First-principles data

## diamond-cubic Ge (Fd-3m), Bi on Ge's site next to a vacancy of Ge, at the measured lattice, charge 0, spin 1/2, about Cs symmetry, nucleus: Ge with 3 Ge at 2.44 to 2.45 Å and 1 Bi at 2.76 Å, 4.58 Å from the atom with the most spin, mean of 2 alike
DD-PBE0 on HSE06 geometries results
remark: probably depends on the cell's size; sensitive to the k-mesh; the isotropic part lacks core polarization
⁷³Ge Fermi contact hyperfine interaction: -4.92 MHz
anisotropic ⁷³Ge hyperfine coupling constant b (A∥ = a + 2b): -1.69 MHz